Calculated properties

Within LDA, alpha-quartz SiO2 (P3221) (-0.5% biaxial strain in the (0001) plane) is found to have a strain energy per atom of 0.332 meV per atom and a mean in-plane normal stress in the tension-positive convention of -0.437 GPa.